First-principles data

Q: What does harmonic transition-state theory on optB88-vdW//rev-vdW-DF2 give for the reaction Ir(EtCp)(CO)2* + O* → Ir(cyclo[C(CHCH3)CHCHCHCH])(CO)2* + OH* on Ir(111) (remark: the same calculation in rev-vdW-DF2 missed its lab check on barriers)?
A: The log10 k_fwd (s⁻¹ per site, unit coverages) at 200 °C is 1.8, the log10 k_fwd (s⁻¹ per site, unit coverages) at 300 °C is 3.8, the log10 k_fwd (s⁻¹ per site, unit coverages) at 400 °C is 5.3 and the 300 °C reverse rate constant per site at unit coverages, log10(k/s⁻¹) is 1.8.

Q: What does r2SCAN+rVV10 give for an m-ZrO2 (010) slab in vacuum (P21/c, 3 cation layers) (bare) (remark: not checked against measurements; it may have no barrier to the lower form; only metastable)?
A: The specific surface energy (mean of both faces) is 2.28 J m-2, the excess energy over the monoclinic bulk crystal (space group P21/c) is 1270.4 meV per cation, the relative energy (vs. this slab's lowest-energy structure found) is 232 meV per cation and the abs(E_vac(top face) − E_vac(bottom face)) is 0.00 eV.

Task: estimate the HSE06 result for Nb2AlC MAX phase (P6_3/mmc, No. 194) (r2SCAN structure).
Answer: ballistic conductance per unit area across the (0001) plane 0.255 ×10¹⁵ S/m², ballistic conductance per unit area across the (10-10) plane 0.661 ×10¹⁵ S/m², ballistic conductance per unit area across the (11-20) plane 0.670 ×10¹⁵ S/m² and ballistic conductance per unit area across the (10-11) plane 0.653 ×10¹⁵ S/m²

Task: estimate the DD-RSH-CAM result for the fluorine interstitial in C-type Sc2O3 (remark: a lower state may be missing; the guest may have taken a host atom's site; this method missed its lab check).
Answer: highest thermodynamically stable charge state 3 e

Q: What does transition-state theory on r2SCAN+rVV10 give for the reaction [C4H9S]* + HfCl4 → Cl* + [C4H9S]HfCl3 at a full inhibitor layer of butanethiol (bound by BuSH → C4H9S* + ½ H2; 5.4 per nm²), less one molecule per cell, on bare Pt(111) (1.67 nm² cell, gas at 10 Pa) (remark: not checked against measurements; no saddle was found; the products lie above the transition state; with estimated vibrations)?
A: The common logarithm of the net per-site reaction rate in s⁻¹ at 150 °C, competition from other reactions ignored is -7.7, the common logarithm of the net per-site reaction rate in s⁻¹ at 250 °C, competition from other reactions ignored is -5.0 and the common logarithm of the net per-site reaction rate in s⁻¹ at 350 °C, competition from other reactions ignored is -3.2.

Q: What does r2SCAN-D4//ωB97X-D3(BJ) give for the gas-phase dissociative electron attachment e⁻ + SnFBr2 → SnFBr + Br⁻ (remark: not checked against measurements)?
A: The reaction threshold energy from thermochemistry at 0 K is -1.82 eV.

Task: estimate the PBEsol result for D022 TaNi3 (remark: not checked against measurements).
Answer: SF, summed over both spins 23.1 Å⁻², Fermi velocity averaged over the Fermi surface 4.97 ×10⁵ m/s and N(EF) 0.376 states/(eV atom)

Q: What does r2SCAN+rVV10 give for the etch step (*Si)2(*SiH)SiF + HF(g) + NH3(g) → (*Si)(*SiH)SiF2 + *SiH + NH3(g) (HF breaking the Si-Si back bond, with NH3 as the proton's relay) on Si(100)(2×1)-H, one H atop each dimer atom (1.18 nm² cell) (remark: not checked against measurements)?
A: The pre-reaction coadsorption energy of both molecules, negative when bound is -1.08 eV, the ΔEr from isolated reactants to desorbed products is -0.87 eV, the E(adsorbed products) − E(separated reactants) is -1.15 eV and the E_des(product) is 0.28 eV.